[PBE] GeBiSbTe4, 2D form (remark: doubtful): valence band maximum below the vacuum level = 4.62 eV
[PBEsol] GeBi2Te4, 2D form (remark: doubtful): valence band maximum below the vacuum level = 5.21 eV
[HSE06] GaBi2SbTe6, 2D form, at the lattice parameters of Bi2InSbTe6: valence band maximum below the vacuum level = 5.38 eV
[RPBE+D3] bismuth(III) telluride, 2D form, uniaxial strain ε_xx = +3%, x ∥ shortest lattice vector: valence band maximum below the vacuum level = 5.32 eV
[PBEsol] SnTiHf2S8, 2D form: valence band maximum below the vacuum level = 6.29 eV
[HSE06] SnZrS4, 2D form, at the lattice parameters of ZrSnSe4: valence band maximum below the vacuum level = 7.36 eV
[RPBE+D3+SOC] gallium(II) selenide, 2D form, at the lattice parameters of GaS: valence band maximum below the vacuum level = 5.39 eV
[LDA] Ge2TeSe, sheet, -1% uniaxial strain along a shortest lattice vector: valence band maximum below the vacuum level = 4.61 eV
[HSE06@PBE] SnGeSSe, 2D form, uniaxial strain ε_xx = -1%, x ∥ shortest lattice vector: valence band maximum below the vacuum level = 4.73 eV
[PBE] tin monoselenide, 2D form (remark: doubtful: the cell's symmetry or starting geometry may have kept it from a lower structure): valence band maximum below the vacuum level = 4.25 eV
[PBE] SnSSe, sheet, +2.25% uniaxial strain in its plane, at right angles to a shortest lattice vector: valence band maximum below the vacuum level = 6.12 eV
[r²SCAN] CrAgP2Se6, 2D form: valence band maximum below the vacuum level = 5.61 eV